## Al$_{12}$Ba$_7$KMgO$_{24}$Sb (R3m)
r²SCAN results
magnetic moment: 0.00 Bohr magnetons per atom

## B$_{16}$UZr$_7$ (P6/mmm)
r²SCAN results
magnetic moment: 0.00 Bohr magnetons per atom

## Ir2CuB (Cmcm)
r²SCAN results
magnetic moment: 0.00 Bohr magnetons per atom

## Zn2GaPN4 (I-4)
r²SCAN+rVV10 results
magnetic moment: 0.00 Bohr magnetons per atom

## O$_{16}$SbScSn$_7$Ti$_3$ (P1)
r²SCAN results
magnetic moment: 0.00 Bohr magnetons per atom

## O$_5$SiV$_2$ (P$\bar{1}$)
r²SCAN+U results
magnetic moment: 0.00 Bohr magnetons per atom

## O$_6$SrTa$_2$ (Pbcn)
HSE results
magnetic moment: 0.00 Bohr magnetons per atom

## Cu$_9$Na (P4/nmm)
r²SCAN+rVV10 results
magnetic moment: 0.00 Bohr magnetons per atom

## CoGa$_5$Ti (P4/mbm)
r²SCAN results
magnetic moment: 0.00 Bohr magnetons per atom

## Ag$_3$Sb (P6$_3$/mmc)
r²SCAN results
magnetic moment: 0.00 Bohr magnetons per atom

## ordered ZnTe$_{0.25}$Se$_{0.25}$S$_{0.5}$ (I$\bar{4}$)
r²SCAN results
magnetic moment: 0.00 Bohr magnetons per atom

## La2PbBi (Cmcm)
r²SCAN+rVV10 results
magnetic moment: 0.00 Bohr magnetons per atom

## ordered YTe$_{0.5}$Se$_{0.5}$ (R3m)
GGA-PBEsol results
magnetic moment: 0.00 Bohr magnetons per atom

## BiBr$_4$Cu (P$\bar{1}$)
r²SCAN results
magnetic moment: 0.00 Bohr magnetons per atom

## F$_{11}$NTa$_2$Zn$_2$ (I4/mmm)
HSE results
magnetic moment: 0.00 Bohr magnetons per atom

## B$_2$BeN$_4$Si (Pmn2$_1$)
r²SCAN results
magnetic moment: 0.00 Bohr magnetons per atom